Task: estimate the LDA+SOC result for the (11-20) surface of Cr2SbTe6 (space group P-31m) (3.5 Å film) (remark: not the ground state).
Answer: WF 4.81 eV

Task: estimate the GGA-PBEsol result for Pd substituting for Mo (site 1 of 2) in delta-MoN (space group P63mc) (1 in 16).
Answer: density of states within about 0.4 eV of the Fermi energy 0.422 states/eV per atom

Task: estimate the HSE result for a Hg(Zn) center (site 6 of 8) in Zn8S5Te3 (space group P3m1, trigonal) (1-in-32 replacement).
Answer: unit cell dimension a 4.042 Å, lattice parameter c 26.45 Å, avg. dopant–NN distance (4 neighbors) 2.561 Å and atomic volume change ΔΩ/Ω_0 0.781 %

Q: What does GGA-PBEsol give for a (0001) slab of PdCu3 (space group P6_3/mmc, hexagonal) (slab thickness = 8.4 Å) (remark: doubtful)?
A: The density of states within about 0.2 eV of the Fermi energy is 0.370 states/eV per atom.

Q: What does r²SCAN give for the (001) surface of rock-salt YS (space group Fm-3m) (16.4 Å film)?
A: The density of states within about 0.2 eV of the Fermi energy is 0.394 states/eV per atom.

Q: What does GGA-PBEsol give for the (10-11) surface of MgBe2P2 (space group P-3m1) (14.0 Å film)?
A: The valence band maximum below the vacuum level is 4.19 eV.

Q: What does GGA-PBEsol give for a (101) slab of Ti6CSb2 (space group Fm-3m, cubic) (slab thickness = 4.8 Å)?
A: The average nearest-neighbour interatomic distance is 2.244 Å, the film thickness t from the outermost nuclear positions is 2.909 Å and the minimum interatomic distance is 2.044 Å.

Task: estimate the HSE result for CsIBr2 (cesium dibromoiodide) (space group R-3m, rhombohedral).
Answer: computed minimum direct energy gap 3.321 eV and hole conductivity effective mass (directional harmonic mean) 1.601 m_0